Computed values

Within RPBE//r2SCAN+rVV10, the etch step (*Si)2(*SiF)SnF + HF(g) → (*Si)2SnF2 + *SiHF (HF breaking the Sn-Si dimer bond; Sn in place of the reacting Si atom) on F-terminated Si(100)-(2×1) (one F per dimer atom) (1.18 nm² cell) (remark: r2SCAN+rVV10 missed its lab check on barriers) is found to have an activation energy from the adsorbed state of 1.16 eV, a saddle-point energy relative to the separated-reactant asymptote of 1.18 eV and a reverse barrier of 1.18 eV.

The etch step (*N)2(*NH)Hf(NH2) + HF(g) + H2O(g) → (*N)2(*NH)HfF + H2O(g) + NH3(g) (HF replacing NH2, with H2O as the proton's relay; Hf in place of the reacting Si atom; the site also has a dative bond to *NH) on β-Si3N4(0001) surface with 6.0 NH2 groups and 6.0 NH groups per nm² (1.50 nm² cell) was studied in HSE06-D3(BJ)//r2SCAN+rVV10 (remark: r2SCAN+rVV10 missed its lab check on barriers; a barrierless path may exist; a higher saddle may lie on the way; the saddle covers only a later part of the step; the saddle may be that of another motion), where its E_act (measured from the beginning of the reaction pathway) equals 0.34 eV, its saddle-point energy relative to the separated-reactant asymptote equals -2.00 eV and its effective barrier (largest energy rise from an earlier to a later state along the pathway, including desorption) equals 1.04 eV.

The reaction Si2H6(g) → SiH3* + SiH3* (dissociative adsorption) at the two atoms of one dimer (bare Ge and bare Ge) on Ge(001)-(2×1):H surface, apart from the reacting sites (2.56 nm² cell) was studied in HSE06-D3(BJ)//r2SCAN+rVV10 (remark: r2SCAN+rVV10 missed its lab check on barriers), where its activation energy from the adsorbed state equals 0.29 eV, its ΔETS with reactants at infinite separation as reference equals -0.30 eV, its reverse barrier equals 1.99 eV and its overall energy barrier (largest rise from any state to a later one) equals 0.29 eV.

The reaction triazole → C2H2N3* + H* (by N-H scission, opening one of the surface's Si-O bonds; triazole = 1,2,4-triazole) on methylated amorphous SiO2 with 2.8 × 10¹⁴ Si-CH3/cm² and 1.4 × 10¹⁴ OH/cm² (SiOCH model) (1.45 nm² cell) was studied in HSE06-D3(BJ)//r2SCAN+rVV10 (remark: r2SCAN+rVV10 missed its lab check on barriers; one patch of a glass that a learned potential made; the slab may have a lower form), where its activation barrier from the adsorbed state equals 2.25 eV and its ΔE‡ relative to the separated reactants equals 1.21 eV.

Within rev-vdW-DF2//r2SCAN+rVV10, the reaction Zn(C2H5)2(g) → ZnC2H5* + C2H5* (dissociative adsorption) at the two atoms of one dimer (bare As and bare As) on clean (001) surface of GaAs in the c(4×4)β structure (the dimer is the middle one of its block, 1.28 nm² cell) (remark: r2SCAN+rVV10 missed its lab check on barriers; other bonds change too; the saddle covers only part of the step) is found to have an activation energy from the adsorbed state of 1.36 eV and a ΔETS with reactants at infinite separation as reference of 0.85 eV.

The reaction [C5H7O2]* + Ru(C6H6)(chd) → [C5H7O2]Ru(C6H6)* + chd (Ru(C6H6)(chd) = (benzene)(1,3-cyclohexadiene)ruthenium) at a full inhibitor layer of acetylacetone (enol) (bound by Hacac → C5H7O2* + ½ H2; 3.4 per nm²), less one molecule per cell, on clean TiN(100) surface (1.78 nm² cell) was studied in optB88-vdW//r2SCAN+rVV10 (remark: not checked against measurements; a higher saddle may lie on the way; from a constrained structure, not a true saddle; its electronic state is in doubt), where its activation barrier from the adsorbed state equals 3.00 eV.

Within optB88-vdW//r2SCAN+rVV10, the reaction [C6H17N2Si]* + Mo(C6H6)2 → [C6H17N2Si]Mo(C6H6)* + C6H6 at a full inhibitor layer of bis(dimethylamino)dimethylsilane (bound by SiMe2(NMe2)2 → SiC6H17N2* + ½ H2; 2.0 per nm²) on clean Mo(110) surface (1.54 nm² cell) (remark: not checked against measurements; a spectator ligand has slipped on or left its metal; from a constrained structure, not a true saddle) is found to have an activation barrier from the adsorbed state of 2.56 eV.

The reaction O-H* + SiMe3(NMe2) → O-SiMe3* + HNMe2 (SiMe3(NMe2) = (dimethylamino)trimethylsilane) on amorphous Ta2O5 with 4.7×10¹⁴ OH/cm² (1.27 nm² cell) was studied in optB88-vdW//r2SCAN+rVV10 (remark: r2SCAN+rVV10 missed its lab check on barriers; a lower path may exist; one patch of a glass that a learned potential made; the slab has a lower form), where its activation barrier from the adsorbed state equals 0.52 eV and its ΔE‡ relative to the separated reactants equals -0.88 eV.

The etch step *CoCl + *Cl → CoCl2(g) (the Co is an adatom, and takes Cl from the terrace) on Co(0001) with 1.2 Cl/nm² on the terrace (0.84 nm² cell) was studied in rev-vdW-DF2//r2SCAN+rVV10 (remark: not checked against measurements; a higher saddle may lie on the way), where its barrier height equals 0.38 eV and its reverse activation barrier relative to the adsorbed products equals 0.31 eV.

Within HSE06-D3(BJ)//r2SCAN+rVV10 with a CCSD(T) cluster correction, the reaction Si2H6(g) → Si2H5* + H* (dissociative adsorption) at two bonded surface atoms (bare Ge and bare Ge) on Si(110) surface with its remaining dangling bonds terminated by H (1.25 nm² cell) (remark: r2SCAN+rVV10 missed its lab check on barriers) is found to have an activation energy from the adsorbed state of 0.71 eV, a ΔETS with reactants at infinite separation as reference of 0.25 eV, a reverse barrier of 2.20 eV and an overall energy barrier (largest rise from any state to a later one) of 0.71 eV.

The etch step NF3(g) → 3 F (each on 1 Ga) + N (on 1 N), which frees N2 (NF3 breaking its N-F bond) on bare GaN(10-10) (0.99 nm² cell) was studied in rev-vdW-DF2//r2SCAN+rVV10 (remark: not checked against measurements), where its activation energy from the adsorbed state equals 0.04 eV, its saddle-point energy relative to the separated-reactant asymptote equals -0.24 eV, its reverse barrier equals 7.39 eV and its overall energy barrier (largest rise from any state to a later one) equals 0.04 eV.

Within rev-vdW-DF2//r2SCAN+rVV10, the reaction O-H* + RuCp2 → O-Ru(C5H5)* + CpH (RuCp2 = bis(cyclopentadienyl)ruthenium) on Cu2O(100) with 5.6 bridging OH per nm² (a model of copper's native oxide) (1.43 nm² cell) (remark: r2SCAN+rVV10 missed its lab check on barriers) is found to have an activation barrier from the adsorbed state of 2.04 eV and a ΔE‡ relative to the separated reactants of 1.39 eV.